Crystal  Space group  Method  Formation enthalpy [eV atom⁻¹]
LiSrSb  P-6m2  SevenNet-l3i5 (machine-learned potential)  -0.9
TaTi3CN  Imm2  DFT-r2SCAN  -1.0